DFT (r2SCAN) run on copper (Fm-3m, no. 225), pair of F atoms, each substituting for Cu,, 108-site supercell, 2.45 Å apart, on lattice sites 2.53 Å apart, sharing no host neighbours finished: distance of fluorine from its nominal lattice position (greatest of 2 distinct values) = 0.69 Å